[r2SCANh] CdCaRb2As2 [P-4m2]: theoretical E_g^dir = 1.480 eV
[PBEsol] AuAgCs2Te2 [P-6m2]: lowest ω_opt(Γ) (< 0 if imaginary) = 31.22 cm⁻¹
[r2SCAN] ZnCo4 [I4/m], at 16 GPa: magnetic moment = 1.36 μ_B/atom
[HSEsol] PtRu [Pmma], constrained to the RuRh lattice: DOS near E_F (about ±0.2 eV) = 0.955 states/eV per atom, average electron speed at the Fermi level = 4.035 10⁵ m/s